Simulation summary

formula & space group & system & theory & frequency below which phonons contribute 50% of κ_L in 100 nm grains [cm-1] & frequency below which phonons contribute 90% of κ_L in 100 nm grains [cm-1] \\
\hline
KLiS & P4/nmm & at 300 K & r2SCAN & 82 & 181 \\